vdW-DF-cx predicts that MnFe3Pd3Ni (Pmm2) (+2.4% biaxial strain in the (001) plane) has a spin polarisation near the Fermi level of -58.62 % and a largest spin moment on one atom of 3.575 μB.
PET-OMat-S (machine-learned potential) gives ScB6As7 (R3) (on the lattice of AlB6As7) a bulk modulus of 122 GPa.